- Ir3S8 (R-3): HSE06 hybrid DFT electron effective mass along the lightest direction 0.66 m_0, maximum electron effective mass m*e,max over all directions 14 m_0, electron effective mass mn* (density of states) 2.0 m_0, NC (300 K) 7.3e+19 cm⁻³, effective hole mass 2.0 m_0, effective mass of holes mh along the lowest-mass direction 1.6 m_0